{"formula": "HfZrO4", "sg": "No. 2", "case": "point defect Ta_{i}, chemically ordered alloy", "xc": "r²SCAN", "remark": "the spin is unsure; a lower state may be missing", "on-site magnetic moment of Ta in the 0 charge state, integrated over the PAW sphere [μ_B]": 0.27}